DFT results

## FeOCl-type titanium nitride bromide, +1.5% (001) biaxial strain
r²SCAN+rVV10 results
remark: doubtful
directionally averaged hole effective mass (harmonic mean): 0.332 m₀

## nickel (Ni)
revPBE results
magnetization M: 0.66 μB per atom
measured: saturation moment per atom = 0.606 μB (at absolute zero)